DFT results

ZrHfRu in No. 107 by PET-OMat-S (machine-learned potential) -> formation energy per atom -0.44 eV/atom
Mg2CdZnO4 in No. 115 by hybrid DFT (HSE06) -> calculated lowest direct band-gap energy E_dir 2.920 eV, m_h* (harmonic average over directions) 0.929 m_e